Calculated properties

DFT-r2SCAN run on fcc gold finished: mean density of states in a window of roughly ±0.2 eV centred on E_F = 0.271 states/eV per atom, Fermi velocity averaged over the Fermi surface = 14.23 10⁵ m/s, Voigt–Reuss–Hill shear modulus = 18.44 GPa, isotropic Young's modulus in the Voigt–Reuss–Hill (VRH) scheme = 53.20 GPa, C11 = 169.7 GPa, C12 = 147.8 GPa; vs expt.: shear modulus = 28.5 GPa (polycrystal, hard-drawn), Young's modulus = 78 GPa (fcc), C11 = 192.9 GPa (fcc, single crystal, 298 K), C12 = 163.1 GPa (fcc, 298 K)
rev-vdW-DF2 run on MnPTe3 (C2/m) finished: mean density of states in a window of roughly ±0.2 eV centred on E_F = 0.440 states/eV per atom, maximum atom-resolved spin moment = 2.456 μ_B